DFT results

formula, space group, system, method, remark, result
tetragonal hafnium silicate (HfSiO4), I4_1/amd, "point defect Bi_Hf, ground-state configuration in each charge state", DD-r2SCAN, not checked against measurements, charge-state transition level (0/1+) referenced to the VBM 2.70 eV; ∂(ε(+1/0) − E_VBM)/∂P 41 meV/GPa; pressure coefficient of EC − ε(+1/0) -17 meV/GPa
4H-silicon carbide, -, "point defect Re_Si, at the k site of Si, total magnetic moment 2 μ_B for q = +1 and 1 μ_B for q = 0", hybrid DFT (HSE06), -, charge-state transition level (0/1+) referenced to the VBM 1.97 eV; charge-state transition level (0/1+) under the CBM 1.17 eV
wurtzite GaN, P63mc, "F on N's site next to a vacancy of Ga, net spin 1 μB at charge 0 and 0 μB at charge -1", DFT (r2SCAN), this method missed its lab check, charge-state transition level (1-/0) referenced to the VBM 1.06 eV; charge-state transition level (1-/0) under the CBM 1.30 eV
c-boron phosphide, -, point defect Zr_B, hybrid DFT (HSE06), less sure for a partly filled d or f shell; this method missed its lab check, charge-state transition level (0/1+) referenced to the VBM 1.65 eV; charge-state transition level (0/1+) under the CBM 0.31 eV
an adatom of Mg on free-standing monolayer h-BN, -, -, r2SCAN+rVV10 with spin–orbit coupling, such values missed their lab check, charge-state transition level (0/1+) referenced to the VBM 0.88 eV; charge-state transition energy E(+1/0) on the absolute vacuum scale -5.16 eV
magnesium oxide (MgO), -, point defect Ag_i, hybrid DFT (HSE06), a lower state may be missing; less sure for a partly filled d or f shell; a charge may not be stable; the carriers may be the host's own; the host's gap may be too narrow; this method missed its lab check, charge-state transition level (2+/3+) referenced to the VBM 0.20 eV; charge-state transition level (2+/3+) under the CBM 6.34 eV
α-tellurium dioxide, -, point defect F_O, r2SCAN with HSE06 band edges, the host's gap may be too narrow; the carriers probably lie mostly on the host's atoms; this method missed its lab check, charge-state transition level (1-/1+) referenced to the VBM 2.88 eV; charge-state transition level (1-/1+) under the CBM 1.29 eV
germanium (Ge), -, "point defect H_i, ground-state configuration in each charge state", hybrid DFT (HSE06), -, charge-state transition level (1-/1+) referenced to the VBM 0.45 eV; ∂(ε(+1/-1) − E_VBM)/∂P -25 meV/GPa; pressure coefficient of EC − ε(+1/-1) 76 meV/GPa
α-silicon nitride, -, "point defect Fe_Si, Wyckoff position 6c, coordinated by 4 N at an average distance of 1.74 Å", r2SCAN with HSE06 band edges, less sure for a partly filled d or f shell; the host's gap may be too narrow; this method missed its lab check, charge-state transition level (0/1+) referenced to the VBM 0.73 eV; charge-state transition level (0/1+) under the CBM 5.40 eV; charge-state transition level (1-/0) referenced to the VBM 1.68 eV; charge-state transition level (1-/0) under the CBM 4.45 eV; charge-state transition level (2-/1-) referenced to the VBM 4.33 eV; charge-state transition level (2-/1-) under the CBM 1.80 eV
baddeleyite (zirconia), -, point defect As_i, r2SCAN with HSE06 band edges, a lower state may be missing; the host's gap may be too narrow, charge-state transition level (1+/3+) referenced to the VBM 2.91 eV; charge-state transition level (1+/3+) under the CBM 2.30 eV; charge-state transition level (1-/1+) referenced to the VBM 4.00 eV; charge-state transition level (1-/1+) under the CBM 1.21 eV; charge-state transition level (3-/1-) referenced to the VBM 4.17 eV; charge-state transition level (3-/1-) under the CBM 1.03 eV
beta-Ga2O3, C2/m, "Pd on Ga's site, in its lowest form at each charge", hybrid DFT (HSE06), not checked against measurements, charge-state transition level (0/1+) referenced to the VBM 2.41 eV; ∂(ε(+1/0) − E_VBM)/∂P 19 meV/GPa; pressure coefficient of EC − ε(+1/0) 27 meV/GPa
wurtzite CdSe, P63mc, interstitial Na, HSE06 + a hydrogenic model with r2SCAN's band mass, "a lower state may be missing; spin-orbit coupling matters here, and is left out; this method missed its lab check", charge-state transition level (0/1+) referenced to the VBM 1.57 eV; charge-state transition level (0/1+) under the CBM 0.02 eV
polar orthorhombic hafnium oxide, Pca2_1, point defect Si_Hf, G0W0 from r2SCAN + r2SCAN relaxation energies, the host's gap may be too narrow; not converged with the cell's size; not checked against measurements, charge-state transition level (2-/1-) referenced to the VBM 5.14 eV
alpha-quartz silica, -, point defect As_O, r2SCAN with HSE06 band edges, the host's gap may be too narrow; this method missed its lab check, charge-state transition level (0/1+) referenced to the VBM 2.48 eV; charge-state transition level (0/1+) under the CBM 5.31 eV; charge-state transition level (1-/0) referenced to the VBM 5.18 eV; charge-state transition level (1-/0) under the CBM 2.61 eV
"WSe2 (2H, freestanding monolayer, 4% biaxial tension) with N in place of one Se atom", -, -, dielectric-dependent range-separated hybrid r2SCAN, such values missed their lab check, charge-state transition level (0/1+) referenced to the VBM 0.29 eV; charge-state transition level (0/1+) under the CBM 1.66 eV; charge-state transition energy E(+1/0) on the absolute vacuum scale -5.55 eV; charge-state transition level (1-/0) referenced to the VBM 1.16 eV; charge-state transition level (1-/0) under the CBM 0.79 eV; charge-state transition energy E(0/-1) on the absolute vacuum scale -4.69 eV
O on an outer site of N in free-standing monolayer MoSi2N4, -, -, r2SCAN+rVV10, "a shallow level, mostly set by the cell's size; depends on the cell's size; such values missed their lab check", charge-state transition level (0/1+) referenced to the VBM 1.56 eV; charge-state transition level (0/1+) under the CBM 0.35 eV; charge-state transition energy E(+1/0) on the absolute vacuum scale -3.92 eV